compound	space group	theory	maximum on-site magnetic moment [μB]	magnetization [T]	min(E_non-FM) − EFM [meV per magnetic atom]
CrBe₂LiO₄	#166	r²SCAN+U	2.34	0.00	-116